Crystal  System  Theory  Remark  ¹⁷O quadrupole coupling constant (C_Q) [MHz]
glassy InGaZnO4  O atom (bonded to 1 In and 3 Zn; 2.57 Å from the defect) at an O vacancy holding two H (charge 0; as two H on metals; the missing O was bonded to 2 In, 1 Ga and 1 Zn; nearest metals Ga at 2.1 Å, In at 2.2 Å, Zn at 2.3 Å, In at 2.5 Å and Zn at 3.2 Å)  LAK on r²SCAN geometries  such values missed their lab check; a learned potential made the glass  -2.57